Formula	System	Functional	Remark	Core-level Hf 4f7/2 binding-energy shift (relative to the substrate's own line) [eV]	Initial-state part of the Hf 4f7/2 shift (relative to the substrate's own line) [eV]	Final-state (screening) part of the Hf 4f7/2 shift (relative to the substrate's own line) [eV]
amorphous HfO2 with 6.7 OH groups/nm²	surface Hf atom (bonded to 6 O, and to C of the adsorbate; 3.8 Å below the adsorbate-free surface's top heavy atom) beside intact adsorbed CF2, θ = 0.84 nm⁻²	r2SCAN ΔSCF on r2SCAN+rVV10 geometries	its lab check passed, but had no case like this; one small patch, and a learned potential made the glass; partly dissociated, with a bond stretched by over 18%; at best metastable, as a reacted form is lower; a bond of the surface opens; less sure for a transition metal in a compound	-0.01	-0.02	0.01